DFT results

MoAlGe (Fdd2, no. 43) was studied in r2SCAN, where its E_form equals -0.26 eV per atom.
MgMnTi2O6 (R3) was studied in r2SCAN+U, where its E_form equals -3.04 eV per atom.